DFT results

HSE predicts that Pd on Zn's site in wurtzite ZnO (space group P63mc) (net spin 2 μB at charge 0 and 1 μB at charge -1) (remark: such values missed their lab check) has an E(q = 0, R_eq of q = -1) − E(q = 0, R_eq of q = 0) of 1.12 eV, a S_HR in charge state 0, from the geometry of charge state -1 of 41, an effective vibrational quantum ħΩ at charge 0 along the generalized coordinate Q between charge states 0 and -1 of 24 meV, an effective vibrational quantum ħΩ at charge -1 along the generalized coordinate Q between charge states 0 and -1 of 18 meV and an emission linewidth at 0 K for hole capture by the -1 charge state of 0.40 eV.